* ordered ZrSe0.25Te1.75 (P3m1): LDA density of electronic states g(E) within roughly 0.4 eV on either side of the Fermi level 0.460 states/eV per atom
* ThCr2Si2-type SrPd2Sb2: PBE atomic volume 25 A^3/atom